## LaScAl2O6 [P4/mmm, No. 123], 2 + 2 superlattice
DFT (r2SCAN) results
formation enthalpy: -3.44 eV atom⁻¹

## NaLiTa2O6 [R3, No. 146], 1 + 1 superlattice
SevenNet-l3i5 (machine-learned potential) results
mean atomic volume: 11.7 Å³/atom

## HfTiWAl2Ga [P2/m, No. 10], 2 + 2 superlattice
DFT (LDA) results
remark: doubtful: it includes the strain energy of another functional's geometry
formation enthalpy: -0.29 eV atom⁻¹

## AlGaS2Te [Imm2], 1 + 1 superlattice
AM05 results
remark: doubtful
harmonic mean of the directional hole effective masses: 1.771 m₀

## CaCuBi [F-43m, No. 216]
DFT (r2SCAN) results
formation enthalpy: -0.56 eV atom⁻¹

## TaTiSi [P4/mbm], 1 + 1 superlattice
r²SCAN+SOC results
N(E) within ~0.4 eV of EF: 0.576 states/eV per atom

## L12 TiCo3 [Pm-3m, No. 221]
SOGGA results
magnetization M: 0.61 μB per atom

## Ta2W [P4/mmm, No. 123]
hybrid DFT (HSE06) results
mean atomic volume: 17.2 Å³/atom

## Pb2Bi2S5, sheet, two layers, turned 180°, S over a deeper S
sX-LDA results
remark: doubtful: the run may have ended in a false, metastable or unconverged electronic or spin state
CBM depth below vacuum: 5.58 eV

## SrSbO2Cl [P2_1/m, No. 11]
DFT (PBEsol) results
mean atomic volume: 20.9 Å³/atom

## MgMnMo2O8 [P-1, No. 2], 2 + 2 superlattice
hybrid DFT (HSE06) results
remark: not the ground state
magnetization M: 0.42 μB per atom

## ScCo2AlGa [Cmme, No. 67], 2 + 2 superlattice
DFT (r2SCAN) results
formation enthalpy: -0.26 eV atom⁻¹

## fluorite-type nickel disilicide
SevenNet-0 (machine-learned potential) results
aggregate compressional wave velocity VP: 6.138 km/s
transverse wave speed cT in a polycrystalline solid: 2.177 km/s
ΘD (elastic): 310.1 K

## MnP-type iridium monosilicide
DFT (PBEsol) results
N(E) within ~0.4 eV of EF: 0.428 states/eV per atom

## Sr2FeRuO6 [Fm-3m, No. 225]
PET-OMat-S (machine-learned potential) results
mean atomic volume: 12.4 Å³/atom

## Au2MnRhS4 [P2/c, No. 13], 2 + 2 superlattice
DFT (LDA) results
N(E) within ~0.4 eV of EF: 0.466 states/eV per atom
electron spin polarization in an energy window around EF: -66.29 %
largest local magnetic moment (spin contribution): 1.902 μB